Compound & Symmetry & Case & Theory & Remark & Result \\
\hline
Al$_{3}$AsP$_{2}$ & Imm2, #44 & +1.6% biaxial strain parallel to (001) & r2SCAN meta-GGA & - & lowest optical phonon at the zone centre (negative if imaginary) 122.6 cm⁻¹; mean lattice thermal conductivity at 300 K 49.50 W/(m K); mean lattice thermal conductivity at 300 K with a single isotope of each element 49.50 W/(m K) \\
α-ThSi2-type LaSi$_{2}$ & - & - & PET-OMat-S (machine-learned potential) & - & lowest optical phonon at the zone centre (negative if imaginary) 107.8 cm⁻¹ \\
HfCo3 & Pm-3m & - & r2SCAN meta-GGA & - & lowest optical phonon at the zone centre (negative if imaginary) 126.0 cm⁻¹ \\
Fe$_{3}$IrSc$_{2}$ & R-3m, #166 & - & HSE06 hybrid DFT & doubtful & lowest optical phonon at the zone centre (negative if imaginary) 145.9 cm⁻¹ \\
LaLuNb$_{2}$O$_{8}$ & Cm, #8 & -2% biaxial strain parallel to (001) & r2SCAN meta-GGA & - & lowest optical phonon at the zone centre (negative if imaginary) 73.58 cm⁻¹; mean electronic relative permittivity 4.831; long-wavelength refractive index (mean over directions) 2.198 \\
CaNiSe$_{2}$ & Cmcm, #63 & - & HSEsol & - & lowest optical phonon at the zone centre (negative if imaginary) -124.7 cm⁻¹ \\
InLa$_{3}$S$_{6}$ & R3, #146 & - & DFT (PBEsol) & - & lowest optical phonon at the zone centre (negative if imaginary) 68.53 cm⁻¹; mean electronic relative permittivity 6.994; long-wavelength refractive index (mean over directions) 2.645; birefringence (extraordinary less ordinary index) -0.064 \\
FeGaRhZr & F-43m, #216 & - & DFT-LDA & - & lowest optical phonon at the zone centre (negative if imaginary) 196.3 cm⁻¹ \\
Au$_{2}$S$_{4}$SiZn & Pmn2$_{1}$, #31 & -3.6% biaxial strain parallel to (001) & r2SCAN meta-GGA & - & lowest optical phonon at the zone centre (negative if imaginary) -35.00 cm⁻¹ \\
Ge$_{2}$PbSn & P3m1, #156 & - & PET-OMat-S (machine-learned potential) & - & lowest optical phonon at the zone centre (negative if imaginary) 21.68 cm⁻¹ \\
BeSTe$_{2}$Zn$_{2}$ & P6$_{3}$mc, #186 & +3% equibiaxial strain in (11-20), other strain components zero & PET-OMAD-S (machine-learned potential) & - & lowest optical phonon at the zone centre (negative if imaginary) 30.24 cm⁻¹ \\
AlAsIn$_{4}$P$_{4}$ & Imm2, #44 & -1.5% biaxial strain parallel to (010) & PET-OMAD-S (machine-learned potential) & - & lowest optical phonon at the zone centre (negative if imaginary) 48.18 cm⁻¹ \\
Ta2CTe2 & R-3m & on the lattice of Ta2CSe2 & r2SCAN+D3(BJ) & - & lowest optical phonon at the zone centre (negative if imaginary) 93.56 cm⁻¹ \\
Cu$_{4}$Ni & I4/m, #87 & -1.2% biaxial strain parallel to (001) & PET-OMAD-S (machine-learned potential) & - & lowest optical phonon at the zone centre (negative if imaginary) 167.9 cm⁻¹ \\
GaNbO$_{4}$ & C2/m, #12 & +4.5% biaxial strain parallel to (010) & PET-MAD-S 1.6 (machine-learned potential) & - & lowest optical phonon at the zone centre (negative if imaginary) 102.8 cm⁻¹ \\
Al2S2ClBr & Cm & +1.2% biaxial strain in the (010) plane & HSE06+D3 & - & lowest optical phonon at the zone centre (negative if imaginary) 50.44 cm⁻¹ \\